r2SCAN run on monoclinic LaMg11Zn (space group C2/m, #12) finished: real part of the relative permittivity at 633 nm = -23, absorptive part ε_2 of the complex permittivity for 633 nm light = 20
r2SCAN run on Sc4Al3 (space group P6/mmm) finished: shear modulus μ = 47.4 GPa, elastic modulus (E) = 118 GPa, ν = 0.24, density ρ = 3.06 g/cc, bulk modulus = 74.9 GPa, Ranganathan–Ostoja-Starzewski anisotropy index = 0.23
r2SCAN run on rhombohedral CaMgAu2 (space group R-3m, #166) finished: shortest Mg–Au bond length = 2.77 Å, shortest Ca–Au bond length = 3.03 Å
r2SCAN+rVV10 run on triclinic C10H10MnN8O6 (space group P-1, #2) finished: Bader volume averaged over Mn sites = 10.5 Å3, Bader volume averaged over C sites = 7.1 Å3, Bader volume averaged over O sites = 17.5 Å3, Bader volume averaged over N sites = 13.7 Å3, Bader volume averaged over H sites = 3.7 Å3
r2SCAN run on rhombohedral Ba3ScRhO6 (space group R-3c, #167) finished: EFG tensor eigenvalue V_zz for Ba = 12.2 ×10²¹ V/m², asymmetry parameter η of the Ba EFG tensor = 0.11, magnitude of C_Q(Ba) = 69.5 MHz, highest Ba NQR frequency = 34.8 MHz, EFG tensor eigenvalue V_zz for Sc = -5.49 ×10²¹ V/m², asymmetry parameter η of the Sc EFG tensor = 0.00
r2SCAN run on AuSn4SeS2 (space group P2/m) finished: real part of the relative permittivity at 633 nm = -4.0, absorptive part ε_2 of the complex permittivity for 633 nm light = 24
r2SCAN run on Eu3BeO5 (space group Pnma) finished: Eu 5d electron count per atom (filled states) = 1.1, normalized first moment of the occupied Eu 5d projected density of states about E_F = -3.79 eV, Eu 4f electron count per atom (filled states) = 6.4, normalized first moment of the occupied Eu 4f projected density of states about E_F = -0.88 eV, O 2p electron count per atom (filled states) = 4.9, normalized first moment of the occupied O 2p projected density of states about E_F = -3.37 eV
r2SCAN run on orthorhombic Hf4Fe3Ir (space group Pmmm, #47) finished: theoretical E_g^SOC = 0.00 eV
r2SCAN run on orthorhombic TiMo (space group Cmmm, #65) finished: resistivity–mean free path product along the worst axis = 21.6 ×10⁻¹⁶ Ω m²
r2SCAN run on orthorhombic LaPt4In (space group Cmmm, #65) finished: mean Bader charge on lanthanum atoms = 1.73 e, mean Bader charge on platinum atoms = -0.63 e, mean Bader charge on indium atoms = 0.77 e
r2SCAN run on rhombohedral Ti4V9 (space group R-3m, #166) finished: formation energy from the elements = 0.09 eV atom⁻¹
r2SCAN run on cubic ScZrPdAu (space group F-43m, #216) finished: Fermi-level DOS including spin-orbit effects = 0.83 per eV per atom
r2SCAN run on rhombohedral LaNi2RhGa4 (space group R-3m, #166) finished: bulk elastic modulus = 111 GPa
r2SCAN run on PdSe2 (space group C2/c) finished: elastic stiffness C44 = 29.4 GPa, elastic stiffness C55 = 30.5 GPa, elastic stiffness C66 = 40.6 GPa, elastic stiffness C15 = 2.2 GPa, elastic stiffness C25 = 6.6 GPa, elastic stiffness C35 = -2.6 GPa
r2SCAN run on orthorhombic SrLaAg10 (space group Pmmm, #47) finished: magnitude of C_Q(La) = 40.8 MHz, highest La NQR frequency = 8.74 MHz
r2SCAN run on orthorhombic HfPt2Au (space group Pmmn, #59) finished: mean Bader charge on hafnium atoms = 1.99 e, mean Bader charge on platinum atoms = -0.75 e, mean Bader charge on gold atoms = -0.48 e